Relaxed structures from a DFT study of the etch step (*Ge)Ge(OH)3 + H2O(g) + NH3(g) → *GeH + Ge(OH)4(g) + NH3(g) (H2O breaking the last Ge-Ge back bond, with NH3 as the proton's relay; once the site has reacted with 2 H2O) on Ge(111), with one H on each top Ge atom

They can include metastable forms, forms that only their symmetry keeps from distorting, and reference structures, such as a clean host or a free molecule. Many lattices were held, and may come from another functional. Learned potentials proposed many of the starting structures, and made any amorphous part.

A slab (54 Ge, 27 H, 1 N and 4 O atoms), relaxed in r2SCAN+rVV10 with the first 27 atoms held:
86
Lattice="11.9997 0 0 -5.9999 10.3921 0 0 0 30" pbc="T T F"
H 0 0 6
H 4 0 6
H 8 0 6
H -2 3.464 6
H 2 3.464 6
H 6 3.464 6
H -4 6.928 6
H 0 6.928 6
H 4 6.928 6
Ge 0 0 7.541
Ge 4 0 7.541
Ge 8 0 7.541
Ge -2 3.464 7.541
Ge 2 3.464 7.541
Ge 6 3.464 7.541
Ge -4 6.928 7.541
Ge 0 6.928 7.541
Ge 4 6.928 7.541
Ge 0 2.309 8.358
Ge 4 2.309 8.358
Ge 8 2.309 8.358
Ge -2 5.773 8.358
Ge 2 5.773 8.358
Ge 6 5.773 8.358
Ge -4 9.237 8.358
Ge 0 9.237 8.358
Ge 4 9.237 8.358
Ge -0.008 2.316 10.789
Ge 3.995 2.301 10.776
Ge 7.99 2.313 10.794
Ge -2.005 5.773 10.797
Ge 2.009 5.761 10.818
Ge 5.992 5.779 10.796
Ge 0.049 9.206 10.84
Ge 4.017 9.237 10.81
Ge -3.972 9.254 10.759
Ge 5.989 1.147 11.595
Ge 1.992 1.157 11.585
Ge 9.992 1.162 11.607
Ge -0.005 4.62 11.623
Ge 4.004 4.589 11.618
Ge 7.989 4.622 11.615
Ge -1.999 8.087 11.595
Ge 6.052 8.108 11.56
Ge 2.076 8.042 11.748
Ge 1.93 1.175 14.011
Ge 5.908 1.2 14.025
Ge 9.957 1.188 14.046
Ge -2.126 8.101 14.023
Ge 5.997 8.176 13.973
Ge 3.927 4.518 14.056
Ge -0.036 4.644 14.067
Ge 7.94 4.635 14.061
H 4.637 7.521 14.223
Ge 1.887 8.14 14.277
H 3.911 5.993 14.482
Ge 3.92 0.017 14.815
Ge 11.956 0.036 14.831
Ge 7.907 0.121 14.83
Ge 9.954 3.496 14.836
Ge 7.891 6.944 14.837
Ge -0.17 6.957 14.846
Ge 1.928 3.436 14.867
Ge 5.951 3.476 14.859
H 0.006 0.037 16.376
H 3.934 0.013 16.368
H 7.916 0.302 16.38
H 1.914 3.272 16.399
H 5.97 3.43 16.406
H 9.972 3.473 16.393
H -0.26 6.904 16.389
H 7.926 6.974 16.387
Ge 2.947 7.357 16.374
O 4.671 7.732 16.677
O 2.74 5.693 16.889
H 1.898 5.503 17.382
H 2.066 9.221 17.459
H 4.875 7.469 17.584
O 2.024 8.271 17.634
H -0.119 4.493 17.727
O 0.522 5 18.234
H 0.035 5.809 18.564
H -1.32 7.807 18.649
H 0.32 7.895 18.656
N -0.483 7.406 19.056
H -0.506 7.599 20.05

A slab (54 Ge, 27 H, 1 N and 4 O atoms), relaxed in r2SCAN+rVV10 with the first 27 atoms held:
86
Lattice="11.9997 0 0 -5.9999 10.3921 0 0 0 30" pbc="T T F"
H 0 0 6
H 4 0 6
H 8 0 6
H -2 3.464 6
H 2 3.464 6
H 6 3.464 6
H -4 6.928 6
H 0 6.928 6
H 4 6.928 6
Ge 0 0 7.541
Ge 4 0 7.541
Ge 8 0 7.541
Ge -2 3.464 7.541
Ge 2 3.464 7.541
Ge 6 3.464 7.541
Ge -4 6.928 7.541
Ge 0 6.928 7.541
Ge 4 6.928 7.541
Ge 0 2.309 8.358
Ge 4 2.309 8.358
Ge 8 2.309 8.358
Ge -2 5.773 8.358
Ge 2 5.773 8.358
Ge 6 5.773 8.358
Ge -4 9.237 8.358
Ge 0 9.237 8.358
Ge 4 9.237 8.358
Ge -0.007 2.311 10.796
Ge 4.009 2.303 10.782
Ge 7.996 2.305 10.796
Ge -1.999 5.771 10.796
Ge 2.002 5.811 10.807
Ge 5.998 5.774 10.8
Ge -3.988 9.235 10.777
Ge 0.045 9.218 10.809
Ge 3.976 9.228 10.807
Ge 5.998 1.144 11.611
Ge 2.002 1.152 11.578
Ge 9.998 1.15 11.619
Ge 0.012 4.622 11.608
Ge 3.99 4.608 11.587
Ge 7.999 4.615 11.61
Ge -1.985 8.088 11.589
Ge 6.01 8.098 11.585
Ge 2.02 8.079 11.761
Ge 2.001 1.132 14.013
Ge 4 4.524 14.016
Ge -1.991 8.084 14.025
Ge 6.092 8.143 14.017
Ge 6.009 1.147 14.051
Ge 9.937 1.151 14.067
Ge 7.987 4.609 14.056
Ge -0.026 4.656 14.058
Ge 2.26 7.968 14.239
H 3.853 5.974 14.505
H 4.786 7.476 14.485
Ge -0.009 0.042 14.794
Ge 1.973 3.426 14.761
Ge 5.998 3.441 14.847
Ge 9.993 3.464 14.84
Ge -3.97 6.924 14.811
Ge 0.054 7.008 14.761
Ge 1.955 10.328 14.842
Ge -2.001 10.388 14.824
H 3.652 7.408 16.051
H 2 3.32 16.338
H -0.146 6.952 16.337
H 0.076 0.047 16.36
H 7.953 0.101 16.389
H -2.001 3.475 16.398
H 5.988 3.457 16.4
H -3.94 6.924 16.377
H -2.03 10.378 16.378
O 3.922 6.964 16.901
H 0.945 6.134 17.287
H 1.773 4.681 17.395
H 2.648 6.15 17.363
H 4.677 10.166 17.522
H 6.752 7.473 17.565
N 1.763 5.66 17.712
O 4.086 9.659 18.102
Ge 4.584 7.986 18.183
O 6.314 7.812 18.362
H 1.744 5.732 18.727
O 3.736 7.247 19.543
H 4.09 7.525 20.394

A slab (54 Ge, 27 H, 1 N and 4 O atoms), relaxed in r2SCAN+rVV10 with the first 27 atoms held:
86
Lattice="11.9997 0 0 -5.9999 10.3921 0 0 0 30" pbc="T T F"
H 0 0 6
H 4 0 6
H 8 0 6
H -2 3.464 6
H 2 3.464 6
H 6 3.464 6
H -4 6.928 6
H 0 6.928 6
H 4 6.928 6
Ge 0 0 7.541
Ge 4 0 7.541
Ge 8 0 7.541
Ge -2 3.464 7.541
Ge 2 3.464 7.541
Ge 6 3.464 7.541
Ge -4 6.928 7.541
Ge 0 6.928 7.541
Ge 4 6.928 7.541
Ge 0 2.309 8.358
Ge 4 2.309 8.358
Ge 8 2.309 8.358
Ge -2 5.773 8.358
Ge 2 5.773 8.358
Ge 6 5.773 8.358
Ge -4 9.237 8.358
Ge 0 9.237 8.358
Ge 4 9.237 8.358
Ge -0.004 2.311 10.794
Ge 4.011 2.292 10.782
Ge 7.999 2.304 10.792
Ge -1.998 5.774 10.796
Ge 2.001 5.798 10.8
Ge 6.002 5.773 10.799
Ge -3.999 9.231 10.796
Ge 0.037 9.215 10.806
Ge 3.974 9.222 10.804
Ge 6.006 1.136 11.613
Ge 10.001 1.147 11.601
Ge 2.003 1.156 11.595
Ge 0.008 4.621 11.606
Ge 3.997 4.6 11.568
Ge 8.002 4.613 11.606
Ge -1.989 8.088 11.603
Ge 5.993 8.087 11.618
Ge 2.014 8.071 11.732
Ge 2.028 1.182 14.038
Ge 9.944 1.163 14.039
Ge 4.03 4.508 13.99
Ge 8 4.608 14.048
Ge -0.02 4.677 14.047
Ge -1.976 8.09 14.044
Ge 6.034 1.126 14.058
Ge 6.076 8.146 14.066
Ge 2.248 7.943 14.187
H 3.998 5.973 14.468
H 4.764 7.562 14.643
Ge 4.01 0.005 14.836
Ge 0.006 0.076 14.768
Ge 6.022 3.422 14.836
Ge -1.991 3.469 14.833
Ge 1.981 3.483 14.787
Ge -3.959 6.924 14.806
Ge 0.057 7.008 14.797
Ge 1.993 10.297 14.818
H 2.893 6.785 16.02
H -0.01 0.129 16.341
H 3.985 0.001 16.39
H 8.019 0.048 16.374
H -1.997 3.463 16.386
H 2.014 3.488 16.359
H 5.996 3.461 16.39
H -3.913 6.895 16.372
H -0.043 6.917 16.359
H 2.572 5.406 16.958
N 3.038 6.316 16.964
H 4.065 6.223 17.127
H 6.504 6.449 17.12
H 4.216 9.465 17.255
H -4.923 9.607 17.492
O 5.697 6.557 17.65
H 2.651 6.934 17.676
O 4.133 8.863 18.008
O -4.886 9.06 18.292
Ge 5.658 8.115 18.5
O 5.468 7.644 20.168
H 5.412 8.405 20.756

A slab (54 Ge, 27 H, 1 N and 4 O atoms), relaxed in r2SCAN+rVV10 with the first 27 atoms held:
86
Lattice="11.9997 0 0 -5.9999 10.3921 0 0 0 30" pbc="T T F"
H 0 0 6
H 4 0 6
H 8 0 6
H -2 3.464 6
H 2 3.464 6
H 6 3.464 6
H -4 6.928 6
H 0 6.928 6
H 4 6.928 6
Ge 0 0 7.541
Ge 4 0 7.541
Ge 8 0 7.541
Ge -2 3.464 7.541
Ge 2 3.464 7.541
Ge 6 3.464 7.541
Ge -4 6.928 7.541
Ge 0 6.928 7.541
Ge 4 6.928 7.541
Ge 0 2.309 8.358
Ge 4 2.309 8.358
Ge 8 2.309 8.358
Ge -2 5.773 8.358
Ge 2 5.773 8.358
Ge 6 5.773 8.358
Ge -4 9.237 8.358
Ge 0 9.237 8.358
Ge 4 9.237 8.358
Ge 0.001 2.313 10.798
Ge 4.002 2.311 10.788
Ge 7.999 2.308 10.792
Ge -1.992 5.766 10.798
Ge 2 5.772 10.806
Ge 5.997 5.767 10.806
Ge -4.006 9.23 10.79
Ge 0.003 9.237 10.786
Ge 3.997 9.235 10.804
Ge 2.005 1.149 11.595
Ge 6.001 1.152 11.607
Ge 10.002 1.155 11.608
Ge 0.007 4.617 11.644
Ge 3.999 4.61 11.632
Ge 8.005 4.614 11.611
Ge -1.997 8.081 11.59
Ge 1.993 8.083 11.621
Ge 5.998 8.077 11.631
Ge 6.015 1.143 14.046
Ge 2.031 1.185 14.027
Ge 10.003 1.153 14.049
Ge -1.95 8.083 14.02
Ge 4.017 4.505 14.073
Ge 0.02 4.62 14.098
Ge 8.01 4.604 14.053
Ge 1.921 8.129 14.057
Ge 6.127 8.152 14.073
H 4.051 5.929 14.631
H 3.163 7.432 14.596
H 4.918 7.458 14.718
Ge 7.999 0.013 14.846
Ge 0.046 0.058 14.815
Ge -1.988 3.458 14.846
Ge -3.918 6.924 14.804
Ge -1.993 10.386 14.822
Ge 2.008 3.446 14.888
Ge 6.031 3.421 14.851
Ge -0.004 6.929 14.878
H 7.991 0.03 16.395
H 0.053 0.097 16.371
H 2.009 3.307 16.426
H 6.05 3.403 16.4
H 9.99 3.439 16.398
H -3.885 6.909 16.363
H -0.121 7.006 16.416
H -1.996 10.374 16.373
H 6.221 6.166 16.841
N 2.423 6.03 17.038
H 4.59 9.412 17.104
H 3.35 5.636 17.185
H 2.529 7.035 17.156
O 5.575 6.094 17.557
O 4.148 8.688 17.571
H 1.844 5.703 17.805
Ge 5.335 7.646 18.35
O 6.81 8.613 18.391
H -4.419 8.101 18.659
O 4.701 7.157 19.907
H 4.26 7.892 20.347

A slab (54 Ge, 27 H, 1 N and 4 O atoms), relaxed in r2SCAN+rVV10 with the first 27 atoms held:
86
Lattice="11.9997 0 0 -5.9999 10.3921 0 0 0 30" pbc="T T F"
H 0 0 6
H 4 0 6
H 8 0 6
H -2 3.464 6
H 2 3.464 6
H 6 3.464 6
H -4 6.928 6
H 0 6.928 6
H 4 6.928 6
Ge 0 0 7.541
Ge 4 0 7.541
Ge 8 0 7.541
Ge -2 3.464 7.541
Ge 2 3.464 7.541
Ge 6 3.464 7.541
Ge -4 6.928 7.541
Ge 0 6.928 7.541
Ge 4 6.928 7.541
Ge 0 2.309 8.358
Ge 4 2.309 8.358
Ge 8 2.309 8.358
Ge -2 5.773 8.358
Ge 2 5.773 8.358
Ge 6 5.773 8.358
Ge -4 9.237 8.358
Ge 0 9.237 8.358
Ge 4 9.237 8.358
Ge -0.009 2.318 10.791
Ge 3.997 2.301 10.776
Ge 7.992 2.314 10.793
Ge -2 5.77 10.798
Ge 2.005 5.757 10.82
Ge 5.994 5.782 10.795
Ge 0.054 9.206 10.839
Ge 4.021 9.236 10.81
Ge -3.969 9.254 10.756
Ge 5.992 1.147 11.593
Ge 1.992 1.156 11.581
Ge 9.993 1.16 11.607
Ge -0.005 4.617 11.642
Ge 4.005 4.592 11.611
Ge 7.99 4.623 11.612
Ge -1.996 8.085 11.589
Ge 6.056 8.11 11.561
Ge 2.08 8.038 11.746
Ge 1.934 1.167 14.006
Ge 5.911 1.204 14.024
Ge 9.961 1.196 14.045
Ge 3.929 4.517 14.043
Ge -2.122 8.101 14.015
Ge 6.002 8.173 13.976
Ge -0.034 4.638 14.093
Ge 7.95 4.631 14.057
H 4.65 7.502 14.221
Ge 1.885 8.143 14.274
H 3.893 5.991 14.472
Ge 3.927 0.014 14.809
Ge 11.956 0.035 14.83
Ge 7.913 0.125 14.828
Ge 7.898 6.94 14.833
Ge -0.168 6.96 14.845
Ge 1.939 3.426 14.863
Ge 5.953 3.482 14.855
Ge 9.954 3.495 14.857
H 0.01 0.04 16.374
H 3.943 0.006 16.363
H 7.922 0.302 16.379
H 1.967 3.256 16.392
H 5.97 3.438 16.403
H 9.944 3.463 16.405
H -0.265 6.943 16.385
H 7.935 6.97 16.382
Ge 2.951 7.365 16.375
O 4.668 7.761 16.684
O 2.788 5.707 16.935
H 1.895 5.479 17.297
H 1.995 9.208 17.432
H 4.884 7.463 17.576
O 2.012 8.263 17.639
O 0.385 4.913 17.916
H -0.002 5.682 18.426
H 0.509 4.202 18.552
H 0.346 7.764 18.631
H -1.293 7.64 18.65
N -0.441 7.258 19.044
H -0.451 7.455 20.038

A slab (54 Ge, 27 H, 1 N and 4 O atoms), relaxed in r2SCAN+rVV10 with the first 27 atoms held:
86
Lattice="11.9997 0 0 -5.9999 10.3921 0 0 0 30" pbc="T T F"
H 0 0 6
H 4 0 6
H 8 0 6
H -2 3.464 6
H 2 3.464 6
H 6 3.464 6
H -4 6.928 6
H 0 6.928 6
H 4 6.928 6
Ge 0 0 7.541
Ge 4 0 7.541
Ge 8 0 7.541
Ge -2 3.464 7.541
Ge 2 3.464 7.541
Ge 6 3.464 7.541
Ge -4 6.928 7.541
Ge 0 6.928 7.541
Ge 4 6.928 7.541
Ge 0 2.309 8.358
Ge 4 2.309 8.358
Ge 8 2.309 8.358
Ge -2 5.773 8.358
Ge 2 5.773 8.358
Ge 6 5.773 8.358
Ge -4 9.237 8.358
Ge 0 9.237 8.358
Ge 4 9.237 8.358
Ge -0.013 2.313 10.788
Ge 3.996 2.303 10.779
Ge 7.991 2.312 10.793
Ge -2.003 5.772 10.797
Ge 2.007 5.761 10.819
Ge 5.994 5.78 10.796
Ge 0.056 9.207 10.84
Ge 4.023 9.235 10.809
Ge -3.96 9.254 10.757
Ge 6.063 8.11 11.55
Ge 5.99 1.147 11.594
Ge 1.989 1.157 11.579
Ge 9.99 1.158 11.611
Ge -0.005 4.616 11.622
Ge 4.002 4.595 11.622
Ge 7.989 4.622 11.613
Ge -1.988 8.085 11.601
Ge 2.081 8.041 11.75
Ge 1.917 1.154 14.004
Ge 5.914 1.2 14.023
Ge -2.11 8.092 14.034
Ge 6.001 8.155 13.961
Ge 9.938 1.178 14.05
Ge 3.916 4.499 14.061
Ge -0.039 4.625 14.066
Ge 7.944 4.629 14.058
H 4.655 7.461 14.17
Ge 1.887 8.155 14.275
H 3.863 5.967 14.517
Ge 3.921 0.018 14.799
Ge 11.937 0.014 14.819
Ge 9.95 3.485 14.841
Ge -0.148 6.935 14.848
Ge 7.899 6.938 14.835
Ge 7.895 0.12 14.866
Ge 1.917 3.41 14.869
Ge 5.95 3.475 14.86
Ge 3.003 7.378 16.339
H -0.002 0.005 16.366
H 3.923 0.038 16.354
H 7.904 0.254 16.406
H 1.904 3.242 16.4
H 5.974 3.43 16.407
H 9.96 3.474 16.393
H -0.231 6.86 16.394
H 7.928 6.97 16.384
O 4.763 7.577 16.623
O 2.575 5.71 16.808
H 1.903 5.741 17.513
H 4.856 7.956 17.507
O 2.278 8.389 17.639
H -1.551 8.417 17.801
H -0.018 8.975 17.877
H 1.934 7.775 18.315
N -0.767 8.559 18.43
H 0.085 7.102 18.895
O 0.808 6.414 18.984
H -1.056 9.255 19.11
H 0.747 6.049 19.871

A slab (54 Ge, 27 H, 1 N and 4 O atoms), relaxed in r2SCAN+rVV10 with the first 27 atoms held:
86
Lattice="11.9997 0 0 -5.9999 10.3921 0 0 0 30" pbc="T T F"
H 0 0 6
H 4 0 6
H 8 0 6
H -2 3.464 6
H 2 3.464 6
H 6 3.464 6
H -4 6.928 6
H 0 6.928 6
H 4 6.928 6
Ge 0 0 7.541
Ge 4 0 7.541
Ge 8 0 7.541
Ge -2 3.464 7.541
Ge 2 3.464 7.541
Ge 6 3.464 7.541
Ge -4 6.928 7.541
Ge 0 6.928 7.541
Ge 4 6.928 7.541
Ge 0 2.309 8.358
Ge 4 2.309 8.358
Ge 8 2.309 8.358
Ge -2 5.773 8.358
Ge 2 5.773 8.358
Ge 6 5.773 8.358
Ge -4 9.237 8.358
Ge 0 9.237 8.358
Ge 4 9.237 8.358
Ge -0.012 2.319 10.789
Ge 3.993 2.303 10.776
Ge 7.988 2.315 10.792
Ge -2.002 5.772 10.799
Ge 2.005 5.763 10.82
Ge 5.992 5.781 10.796
Ge 0.056 9.207 10.839
Ge 4.023 9.236 10.808
Ge -3.958 9.253 10.759
Ge 6.063 8.11 11.55
Ge 5.986 1.149 11.589
Ge 1.987 1.157 11.58
Ge 9.989 1.161 11.6
Ge -0.005 4.62 11.638
Ge 4 4.593 11.619
Ge 7.989 4.624 11.613
Ge -1.986 8.083 11.604
Ge 2.08 8.043 11.752
Ge 1.916 1.153 14.006
Ge 5.911 1.21 14.017
Ge 9.948 1.185 14.034
Ge -2.093 8.085 14.037
Ge 6.012 8.148 13.961
Ge 3.914 4.502 14.058
Ge -0.032 4.638 14.087
Ge 7.95 4.637 14.059
H 4.671 7.446 14.181
Ge 1.898 8.16 14.282
H 3.849 5.971 14.5
Ge 3.924 0.016 14.789
Ge 11.936 0.01 14.815
Ge 7.901 0.134 14.835
Ge 9.953 3.487 14.84
Ge 7.913 6.942 14.843
Ge 1.921 3.407 14.875
Ge 5.954 3.485 14.854
Ge -0.134 6.947 14.887
H 3.917 0.038 16.348
H 11.983 0.01 16.363
H 7.915 0.28 16.372
H 1.921 3.241 16.408
H 5.977 3.427 16.404
H 9.948 3.456 16.393
H -0.236 6.907 16.432
H 7.936 6.971 16.389
Ge 3.049 7.435 16.354
O 2.545 5.756 16.746
O 4.81 7.546 16.652
H -0.744 9.383 17.415
H 4.921 7.981 17.508
H 2.218 5.744 17.654
O 2.471 8.413 17.72
H 1.495 8.568 17.732
O -0.095 9.165 18.093
H 7.477 1.766 18.429
H 0.268 10.035 18.411
H 8.282 0.377 18.74
N 7.435 0.898 18.952
H 7.459 1.137 19.937

A slab (54 Ge, 27 H, 1 N and 4 O atoms), relaxed in r2SCAN+rVV10 with the first 27 atoms held:
86
Lattice="11.9997 0 0 -5.9999 10.3921 0 0 0 30" pbc="T T F"
H 0 0 6
H 4 0 6
H 8 0 6
H -2 3.464 6
H 2 3.464 6
H 6 3.464 6
H -4 6.928 6
H 0 6.928 6
H 4 6.928 6
Ge 0 0 7.541
Ge 4 0 7.541
Ge 8 0 7.541
Ge -2 3.464 7.541
Ge 2 3.464 7.541
Ge 6 3.464 7.541
Ge -4 6.928 7.541
Ge 0 6.928 7.541
Ge 4 6.928 7.541
Ge 0 2.309 8.358
Ge 4 2.309 8.358
Ge 8 2.309 8.358
Ge -2 5.773 8.358
Ge 2 5.773 8.358
Ge 6 5.773 8.358
Ge -4 9.237 8.358
Ge 0 9.237 8.358
Ge 4 9.237 8.358
Ge -0.006 2.315 10.788
Ge 3.999 2.3 10.775
Ge 7.992 2.314 10.794
Ge -2.003 5.772 10.795
Ge 2.01 5.761 10.818
Ge 5.993 5.783 10.796
Ge 0.055 9.205 10.841
Ge 4.02 9.236 10.811
Ge -3.969 9.254 10.758
Ge 5.993 1.146 11.594
Ge 1.995 1.156 11.582
Ge 9.995 1.162 11.605
Ge -0.004 4.619 11.621
Ge 4.005 4.59 11.612
Ge 7.989 4.624 11.612
Ge -1.995 8.086 11.594
Ge 6.055 8.111 11.563
Ge 2.079 8.04 11.755
Ge 1.935 1.172 14.007
Ge 5.91 1.205 14.025
Ge 9.96 1.19 14.044
Ge 3.928 4.523 14.045
Ge -2.122 8.102 14.022
Ge 6.001 8.177 13.979
Ge -0.035 4.642 14.063
Ge 7.943 4.636 14.058
H 4.65 7.505 14.227
Ge 1.887 8.142 14.286
H 3.898 5.999 14.462
Ge 3.926 0.017 14.812
Ge 11.959 0.039 14.833
Ge 7.91 0.126 14.831
Ge 9.956 3.497 14.834
Ge 7.897 6.945 14.837
Ge -0.169 6.953 14.846
Ge 1.933 3.435 14.856
Ge 5.949 3.482 14.857
H 0.013 0.049 16.377
H 3.94 0.013 16.365
H 7.927 0.308 16.38
H 1.929 3.283 16.389
H 5.967 3.44 16.404
H 9.974 3.479 16.39
H -0.263 6.886 16.388
H 7.933 6.97 16.387
Ge 2.943 7.375 16.389
O 4.646 7.828 16.698
O 2.815 5.704 16.906
H 1.979 5.476 17.393
H 2.011 9.204 17.481
H 4.897 7.469 17.559
O 1.969 8.251 17.637
H 0.005 4.38 17.76
O 0.625 4.931 18.248
H 0.102 5.717 18.58
H -1.352 7.63 18.686
H 0.282 7.813 18.663
N -0.484 7.279 19.076
H -0.499 7.47 20.071

A slab (53 Ge and 20 H atoms), relaxed in r2SCAN+rVV10 with the first 27 atoms held:
73
Lattice="11.9997 0 0 -5.9999 10.3921 0 0 0 30" pbc="T T F"
H 0 0 6
H 4 0 6
H 8 0 6
H -2 3.464 6
H 2 3.464 6
H 6 3.464 6
H -4 6.928 6
H 0 6.928 6
H 4 6.928 6
Ge 0 0 7.541
Ge 4 0 7.541
Ge 8 0 7.541
Ge -2 3.464 7.541
Ge 2 3.464 7.541
Ge 6 3.464 7.541
Ge -4 6.928 7.541
Ge 0 6.928 7.541
Ge 4 6.928 7.541
Ge 0 2.309 8.358
Ge 4 2.309 8.358
Ge 8 2.309 8.358
Ge -2 5.773 8.358
Ge 2 5.773 8.358
Ge 6 5.773 8.358
Ge -4 9.237 8.358
Ge 0 9.237 8.358
Ge 4 9.237 8.358
Ge 0.011 2.304 10.8
Ge 4.03 2.286 10.801
Ge 7.998 2.311 10.803
Ge 2.01 5.737 10.79
Ge -2.002 5.776 10.802
Ge 5.997 5.774 10.801
Ge -3.964 9.224 10.801
Ge 0.033 9.22 10.783
Ge 4.037 9.245 10.79
Ge 2.019 1.145 11.608
Ge 10.003 1.159 11.619
Ge -0.003 4.614 11.617
Ge 4.006 4.596 11.612
Ge 7.997 4.621 11.62
Ge 2.056 8.05 11.55
Ge 6.024 8.088 11.612
Ge 6.028 1.134 11.663
Ge -1.966 8.07 11.662
H 0.19 9.13 13.333
Ge 1.454 8.398 13.885
Ge 2.042 1.133 14.047
Ge 3.924 4.58 14.045
Ge 5.994 8.17 14.046
Ge 6.015 1.217 14.136
Ge 10.031 1.186 14.063
Ge -0.01 4.578 14.061
Ge 7.957 4.644 14.062
Ge -2.048 8.04 14.134
H 3.778 6.027 14.555
H 4.668 7.573 14.559
Ge 9.962 3.488 14.848
Ge 0.038 0.052 14.851
Ge 8.05 0.103 14.941
Ge 1.976 3.409 14.85
Ge 5.948 3.533 14.872
Ge -0.067 6.834 14.939
Ge 7.914 6.939 14.872
Ge -1.969 10.375 14.884
H 0.04 0.045 16.4
H 3.965 0.019 16.434
H 1.986 3.412 16.399
H 9.981 3.477 16.399
H 5.965 3.567 16.421
H 7.895 6.909 16.421
H 8.111 0.037 16.486
H 0.019 6.813 16.483

A slab (53 Ge and 20 H atoms), relaxed in r2SCAN+rVV10 with the first 27 atoms held:
73
Lattice="11.9997 0 0 -5.9999 10.3921 0 0 0 30" pbc="T T F"
H 0 0 6
H 4 0 6
H 8 0 6
H -2 3.464 6
H 2 3.464 6
H 6 3.464 6
H -4 6.928 6
H 0 6.928 6
H 4 6.928 6
Ge 0 0 7.541
Ge 4 0 7.541
Ge 8 0 7.541
Ge -2 3.464 7.541
Ge 2 3.464 7.541
Ge 6 3.464 7.541
Ge -4 6.928 7.541
Ge 0 6.928 7.541
Ge 4 6.928 7.541
Ge 0 2.309 8.358
Ge 4 2.309 8.358
Ge 8 2.309 8.358
Ge -2 5.773 8.358
Ge 2 5.773 8.358
Ge 6 5.773 8.358
Ge -4 9.237 8.358
Ge 0 9.237 8.358
Ge 4 9.237 8.358
Ge 0.001 2.309 10.795
Ge 3.998 2.312 10.79
Ge 7.999 2.31 10.796
Ge -2.002 5.774 10.796
Ge 1.998 5.773 10.8
Ge 5.998 5.775 10.803
Ge -4 9.237 10.794
Ge -0.001 9.238 10.79
Ge 4.003 9.238 10.801
Ge 2.003 1.154 11.61
Ge 5.999 1.154 11.61
Ge 10.002 1.155 11.615
Ge -0.001 4.617 11.615
Ge 4 4.617 11.619
Ge 7.999 4.619 11.617
Ge -1.998 8.083 11.612
Ge 2 8.085 11.609
Ge 6.004 8.083 11.628
Ge 1.904 8.142 14.039
Ge 2.008 1.156 14.051
Ge 6.006 1.152 14.05
Ge 10.005 1.153 14.059
Ge 4.007 4.498 14.054
Ge 0.005 4.616 14.057
Ge 8.004 4.619 14.06
Ge -1.991 8.08 14.053
Ge 6.116 8.147 14.067
H 4.012 5.914 14.64
H 3.128 7.436 14.619
H 4.894 7.446 14.673
Ge 7.992 0.022 14.842
Ge 1.99 3.437 14.848
Ge -1.995 3.462 14.842
Ge -0.017 6.926 14.841
Ge -1.992 10.389 14.84
Ge 0.025 0.036 14.854
Ge 6.026 3.432 14.85
Ge -3.955 6.925 14.855
H 0.034 0.042 16.404
H 7.984 0.016 16.392
H 1.992 3.426 16.398
H 6.026 3.421 16.399
H -1.992 3.46 16.392
H -3.942 6.926 16.404
H -0.014 6.935 16.39
H -1.992 10.388 16.391
